Calculations on an O atom (bonded to 2 In and 2 Zn at 1.93 to 2.18 Å) in a-InGaZnO<sub>4</sub> at a low density of 5.24 g/cm³ (defect-free, quenched sample 8) with r2SCAN with semicore states (remark: such values missed their lab check; a learned potential made the glass; the sign means little, as η is near 1) yield a nuclear quadrupole coupling constant C_Q of ¹⁷O of -1.11 MHz.